Calculated properties

HSE06+D3 run on Ga6TeSe2S3 [P3m1], +1% uniaxial strain along [1-100] finished: avg. transverse strain εT = -0.295 %
rSCAN run on Sn2SSe [P4/mmm] finished: cell volume per atom = 25.8 Å^3/atom